{"formula": "ordered Si0.5Ge2.5N4", "sg": "Pm", "case": "Ga_Ge (site 5 of 5), 1 in every 10 substituted", "xc": "r2SCAN", "remark": "doubtful", "net spin moment of the cell [μB]": 0.092, "largest spin moment on one atom [μB]": 0.013}
{"formula": "SnPtS2Se2", "sg": "P3m1", "case": "Ga substituting for Sn, 1 in 4", "xc": "r²SCAN+D3(BJ)", "remark": "doubtful", "net spin moment of the cell [μB]": 0.218, "largest spin moment on one atom [μB]": 0.018}
{"formula": "Sc3Ga2AlN6", "sg": "Cm", "case": "V_Ga× (site 1 of 2), 36-atom host supercell", "xc": "r²SCAN+rVV10", "net spin moment of the cell [μB]": 3, "largest spin moment on one atom [μB]": 0.563}
{"formula": "SrZrN2", "sg": "R-3m", "case": "neutral Sr vacancy, 28-atom cell", "xc": "LDA", "remark": "doubtful: the moment doesn't fit the electron count, so bands are partly filled on this k-mesh", "net spin moment of the cell [μB]": 1.294, "largest spin moment on one atom [μB]": 0.103}